Calculated properties

crystal; space group; system; theory; result
VCuNi; P-6m2, hexagonal; with the lattice vectors of VPtNi; DFT-PBEsol; lowest zone-centre optic mode frequency (negative when imaginary) -141.1 cm⁻¹
TaVGa; Imma, orthorhombic; -0.5% biaxial strain parallel to (100); DFT-PBEsol; lowest zone-centre optic mode frequency (negative when imaginary) 112.5 cm⁻¹
TaWS3Te; P3m1, trigonal; +3% [1-100] uniaxial strain, lateral dimensions fixed; r2SCAN+D3(BJ); lowest zone-centre optic mode frequency (negative when imaginary) 21.50 cm⁻¹
pyrite-type SiN2; -; +1.5% [110] uniaxial strain, lateral dimensions fixed; r2SCAN+D3(BJ); "lowest zone-centre optic mode frequency (negative when imaginary) 414.2 cm⁻¹; mean high-frequency relative permittivity 5.222; n∞ (orientational average) 2.285"
CaMgZn2Al; I-4m2, tetragonal; +1.5% biaxial strain parallel to (001); DFT (r2SCAN); lowest zone-centre optic mode frequency (negative when imaginary) 102.2 cm⁻¹
TaRuAs; F-43m, cubic; -; DFT (r2SCAN); "lowest zone-centre optic mode frequency (negative when imaginary) 179.3 cm⁻¹; average lattice thermal conductivity at 300 K 27.87 W m⁻¹ K⁻¹; lattice thermal conductivity (κxx + κyy + κzz)/3 at 300 K with one isotope per element 28.48 W m⁻¹ K⁻¹"
Ta4AlW5; P4/mmm, tetragonal; -1% biaxial strain parallel to (001); DFT-PBEsol; lowest zone-centre optic mode frequency (negative when imaginary) 47.22 cm⁻¹
Ti4TaIr3; I4/mmm, tetragonal; -; PET-OMat-S (machine-learned potential); lowest zone-centre optic mode frequency (negative when imaginary) 108.2 cm⁻¹
Pb2SnSSe2; P-3m1, trigonal; -1% biaxial strain parallel to (10-10); DFT-PBEsol; lowest zone-centre optic mode frequency (negative when imaginary) 48.09 cm⁻¹
In3S2; R-3m; on the lattice of Sc3S2; DFT-PBEsol; lowest zone-centre optic mode frequency (negative when imaginary) 95.63 cm⁻¹
LuCuO2; R-3m, rhombohedral; -; DFT (r2SCAN); lowest zone-centre optic mode frequency (negative when imaginary) 112.9 cm⁻¹
NaLiPdF6; P312, trigonal; -; SevenNet-0 (machine-learned potential); lowest zone-centre optic mode frequency (negative when imaginary) 110.7 cm⁻¹
WIr4Al3; P4/mmm, tetragonal; -; DFT-PBEsol; "lowest zone-centre optic mode frequency (negative when imaginary) 71.66 cm⁻¹; phonon-limited basal-plane resistivity at 300 K 10.80 micro-ohm cm; c-axis electron-phonon resistivity at 300 K 10.93 micro-ohm cm; EPC constant λ 0.537; electron mean free path at 300 K 24.23 nm"
Sc2YAl2N5; R3m, rhombohedral; -; SevenNet-0+D3(BJ) (machine-learned potential); lowest zone-centre optic mode frequency (negative when imaginary) 110.5 cm⁻¹
IBr3; P-1, triclinic; external pressure of 2 GPa; PET-OMAD-S+D3(BJ) (machine-learned potential); lowest zone-centre optic mode frequency (negative when imaginary) 46.56 cm⁻¹
Ti2Bi; I4/mmm, tetragonal; +3% biaxial strain parallel to (100); hybrid DFT (HSE06); lowest zone-centre optic mode frequency (negative when imaginary) 65.32 cm⁻¹
Hg2SbI2; P-1; -; PET-OMat-S+D3(BJ) (machine-learned potential); lowest zone-centre optic mode frequency (negative when imaginary) 23.55 cm⁻¹
BaSrNb2O6; Fm-3m; at 10 GPa; AM05; lowest zone-centre optic mode frequency (negative when imaginary) 76.83 cm⁻¹
NiSiP2; P-4m2, tetragonal; -; DFT (LDA); lowest zone-centre optic mode frequency (negative when imaginary) 137.1 cm⁻¹
CaPd3B; P4mm, tetragonal; -; hybrid DFT (HSE06); lowest zone-centre optic mode frequency (negative when imaginary) 105.5 cm⁻¹
Mg3CuS3Se; Cm; on the lattice of Mg3CdS3Se; DFT-PBEsol; lowest zone-centre optic mode frequency (negative when imaginary) 69.88 cm⁻¹
SnGe4O9; C2, monoclinic; -; DFT (r2SCAN); "lowest zone-centre optic mode frequency (negative when imaginary) 46.99 cm⁻¹; mean high-frequency relative permittivity 3.731; n∞ (orientational average) 1.931"
Y10PN; P2/m; +1% biaxial strain in the (001) plane; DFT (r2SCAN); lowest zone-centre optic mode frequency (negative when imaginary) 31.98 cm⁻¹
TaRhPtZn; I-4m2, tetragonal; -; PET-OMat-S (machine-learned potential); lowest zone-centre optic mode frequency (negative when imaginary) 121.2 cm⁻¹
Ca4Mg2BiAsSb2; Pm, monoclinic; -; DFT-PBEsol; lowest zone-centre optic mode frequency (negative when imaginary) 57.51 cm⁻¹
ZnHg2Cu3; P-3m1, trigonal; -; PET-OMat-S (machine-learned potential); lowest zone-centre optic mode frequency (negative when imaginary) 46.47 cm⁻¹
Ba4BiTe2Br; I4/mmm; on the lattice of Sr4BiTe2Br; DFT (r2SCAN); lowest zone-centre optic mode frequency (negative when imaginary) 36.73 cm⁻¹
Au3Cu2In; P-6m2; -; PET-OMat-S (machine-learned potential); lowest zone-centre optic mode frequency (negative when imaginary) 35.57 cm⁻¹
SrSnV2O8; P-3m1; -4.5% biaxial strain in the (11-20) plane, other dimensions held; DFT-PBEsol; "lowest zone-centre optic mode frequency (negative when imaginary) -101.3 cm⁻¹; mean high-frequency relative permittivity 3.834; n∞ (orientational average) 1.958"
Ag2CdSnBr6; R3, rhombohedral; -; DFT (r2SCAN); "lowest zone-centre optic mode frequency (negative when imaginary) 37.29 cm⁻¹; mean high-frequency relative permittivity 4.909; n∞ (orientational average) 2.216"
CdHgZn2Se4; P-42m, tetragonal; -; PET-OMat-S+D3(BJ) (machine-learned potential); "lowest zone-centre optic mode frequency (negative when imaginary) 25.83 cm⁻¹; average lattice thermal conductivity at 300 K 2.171 W m⁻¹ K⁻¹; lattice thermal conductivity perpendicular to the c axis at 300 K 2.317 W m⁻¹ K⁻¹; κL along the c axis at 300 K 1.879 W m⁻¹ K⁻¹; lattice thermal conductivity (κxx + κyy + κzz)/3 at 300 K with one isotope per element 2.195 W m⁻¹ K⁻¹"
Ti2Cr; Cmcm, orthorhombic; external pressure of 8 GPa; DFT-PBEsol; lowest zone-centre optic mode frequency (negative when imaginary) 115.2 cm⁻¹